AlGa3CO4 (space group Cc); PBEsol; compression modulus: 118 GPa
BiSbAlS4I (space group Cm); rVV10; compression modulus: 31 GPa
pyrite-type ruthenium disulphide, at 6 GPa; PBEsol; compression modulus: 226 GPa
CrCo₅ (space group P4/mmm); MACE-MPA-0 (machine-learned potential); compression modulus: 211 GPa